[r²SCAN with HSE06 band edges] chalcopyrite BeSnAs₂, Li incorporated on the Be sublattice: (−/0) acceptor level above the valence band = 0.03 eV, (−/0) acceptor level below the conduction band = 1.31 eV